| crystal | symmetry | case | theory | DMFT gap in the paramagnetic phase [eV] |
|---|---|---|---|---|
| B2 HfCo | #221 | double counting: fixed, kelvin: 600 | r²SCAN+DMFT at 600 K with a fixed double counting, paramagnetic | 0.0 |